Calculated properties

| formula | space group | functional | superconducting gap variation over the Fermi surface (r2SCAN) [%] | ξ_clean (r²SCAN) [nm] | clean-limit London penetration depth (r2SCAN) [nm] | λ⟨ω²⟩ (r2SCAN) [meV²] | r2SCAN logarithmically averaged phonon energy ħω_log [meV] |
|---|---|---|---|---|---|---|---|
| LaNi3Si2 | P63/mmc | r2SCAN | 49 | 320 | 52 | 203 | 13.9 |